Calculated properties

When NbTaAsP in Pc, no. 7 is calculated with GGA-PBEsol, the energy of formation is -0.85 eV/atom.